Computed values

Cl₂Fe₂O₄Sr₃ (space group I4/mmm), neutral vacant iron site, 33-atom simulation cell, with respect to the elemental phases / PBEsol / formation energy -0.43 eV
S₄TaW (space group Pmmn), niobium substituting for tantalum, 1/4 substitution / r2SCAN+D3(BJ) / density of states within about 0.4 eV of the Fermi level 0.407 states/eV per atom
IrRu (space group P6̄m2) / rev-vdW-DF2 / density of states within about 0.2 eV of the Fermi level 0.884 states/eV per atom
AgAsLi₂S₄ (space group I4̄2m), (1 0 0) slab, thickness t = 13.9 Å / sX-LDA / electron affinity 4.68 eV